According to DFT-PBEsol, Co migration by the interstitial mechanism in HfO2 (space group Pca21) (path: the lowest for long-range travel along one line, charge +3) (remark: a change of spin could lower the barrier; the supercell may bias an open shell's anisotropy; not checked against measurements) has a slope of the migration barrier with tensile biaxial strain in the (001) plane of 54 meV/% and a slope of the migration barrier with tensile strain under uniaxial stress along [100] of 44 meV/%.